crystal; symmetry; system; functional; remark; result
hydroxylated bixbyite In2O3(111), with 3.4 bridging OH per nm²; -; "reaction O-InMe2* + O3 → O-InMe(OOOMe)* (oxidant's insertion; following O-H* + InMe3 → O-InMe2* + CH4; the grafted In is bonded to one O and one OH of the surface), 1.78 nm² cell"; ωB97M-V//r2SCAN+rVV10; not checked against measurements; reaction energy relative to the separated reactants -3.28 eV
atomic oxygen adsorbed as a layer on Al-terminated NiAl(100); -; slab area 1.0 × 10⁻¹⁴ cm² per cell; rev-vdW-DF2; "the surface itself rearranges; may be far too high, as forms that rebuild the surface were set aside"; "work function at an adsorbate density of 8.0 nm⁻² 4.51 eV; average Bader charge per adsorbate at a coverage of 8.0 nm⁻² -1.72 e"
N-on-O substitution close to the Al2O3/GaN(0001) heterointerface; -; Ga-face (0001) GaN/a-Al2O3 interface 1, site 4.7 Å into the Al2O3, bonded to 3 Al; r2SCAN; "one site in one model; shallow levels aren't counted"; "stable charge state at the VBM of GaN 0.00 e; stable charge state for the Fermi level at the GaN conduction band minimum -1 e"
ZrSi2; Cmcm; Y on Si's site, the lowest of the inequivalent sites; PBEsol on r2SCAN geometries; not checked against measurements; heat of solution of yttrium (references: bulk Y and bulk Si) 2.05 eV
hafnium zirconate; Pc; Si–Si defect pair (SiHf–SiHf), polar orthorhombic phase, Hf and Zr in alternate (001) planes, charge 0, C1 symmetry, local vibrational mode: the 2nd highest of 3 found about its light atoms, mainly a stretch of O-Si; PBEsol at r2SCAN's lattice; "its lab check passed, but had no case like this; may lie within the host's longitudinal optical band"; harmonic wavenumber for a supercell of 96 lattice sites with single-k-point sampling 777 cm-1
tetragonal (P42/nmc) HfO2 with Y on 12.5% of the cation sites and compensating vacancies on 3.12% of the O sites; -; clamped to the polar phase's (001) plane at +2% biaxial strain, in its own lowest orientation, one quasi-random Hf28Y4O62 cell; LDA; "the same calculation in r2SCAN+rVV10 missed its lab check; the tetragonal cell is distorted, and is tetragonal only on average"; "mean static dielectric constant at fixed strain 22.4; static permittivity normal to the film at fixed strain, with its fourfold axis in the film's plane 23.4; lowest principal low-frequency permittivity at constant strain, electronic plus ionic 18.5; median principal value of the static relative permittivity tensor, constant strain 22.6; largest principal static dielectric constant at fixed strain 25.9"
Ti2CN; I41/amd; Cl at an interstitial site (Cl_i), Cl_C plus the kicked-out C atom, p_HCl = p_H2 = 1 bar, competing compounds not considered; RPBE on rescaled r2SCAN geometries; "not checked against measurements; the lowest interstitial has a host atom off its site, which may take a high barrier to reach; in the undisturbed crystal it would dissolve less, bind to vacancies much more strongly and perhaps move faster; the small cell strains the interstitial, raising its energy"; "log₁₀ ceq (dissolved Cl atoms per host atom, T = 100 °C) -104.3; log₁₀ ceq (dissolved Cl atoms per host atom, T = 400 °C) -60.0; log₁₀ ceq (dissolved Cl atoms per host atom, T = 800 °C) -39.4"
an adlayer of acac on Al-terminated Ni2Al3(10-11); -; 1.93 nm² cell, acac: acetylacetonate; rev-vdW-DF2; "not checked against measurements; the surface itself rearranges; at best metastable in rev-vdW-DF2; a forced packing, past saturation"; integral formation energy per adsorbate at 4.7 nm⁻² coverage, vs. CH4(g), H2O(g) and H2(g) 3.89 eV
3C-SiC; F-43m; Zn on Si's site, 3C polytype, charge 0, spin 1, about C3v symmetry, nucleus: Si with 4 C at 1.87 to 1.90 Å, 1.87 Å from the atom with the most spin, mean of 6 alike; PBEsol on HSE06 geometries; the isotropic part lacks core polarization; "isotropic hyperfine constant a(²⁹Si) 5.55 MHz; anisotropic ²⁹Si hyperfine constant b (A∥ = a + 2b) -0.71 MHz"
boron monoarsenide; F-43m; [111] tensile test at a constant confining pressure of 8 GPa, other stresses relaxed, stress and strain measured from the hydrostatically compressed state; r2SCAN; -; "H(ε = 15%) − H(ε = 0) in tension 268.8 meV atom⁻¹; H(ε = 17.5%) − H(ε = 0) in tension 342.7 meV atom⁻¹; H(ε = 18.8%) − H(ε = 0) in tension 379.3 meV atom⁻¹; H(ε = 20%) − H(ε = 0) in tension 414.7 meV atom⁻¹"
B absorbed interstitially just beneath the RhAl(110) surface with Al/Rh termination; -; 1.3 B atoms/nm², lowest-energy site within 2.15 Å below the surface; rev-vdW-DF2; -; "h_B above the clean-surface top atomic plane -0.78 Å; nearest B–Rh separation 2.07 Å; nearest B–Al separation 2.18 Å; net Bader charge of B -0.48 e"
clean Rh(111); -; ordered monolayer of the alcohol C4H10O (R-OH → RO* + ½ H2, R = butyl), coverage 5.36 molecules nm⁻², 1 per surface cell; BEEF-vdW on rev-vdW-DF2 geometries; not checked against measurements; "average reaction energy per adsorbate (uncoated surface and gas as reference, negative = favourable) -0.07 eV; work function of the surface without the monolayer 5.36 eV"